DFT results

compound & symmetry & case & theory & remark & E$_{form}$ [eV] \\
\hline
YZr3N4 & Pm-3m & neutral Y vacancy, 32-atom cell, from the pure elements & HSE06 & doubtful: it includes the strain energy of another functional's geometry & 3.80 \\